magnesium tungstate (Cmcm) by optPBE-vdW -> formation energy -2.63 eV/atom [experiment: MgWO4 (P2/c): formation enthalpy = -1518.3 kJ/mol, or -2.6227 eV/atom (298 K, drop solution calorimetry)]
La3YNi4 (Cm) by DFT-PBEsol -> formation energy -0.32 eV/atom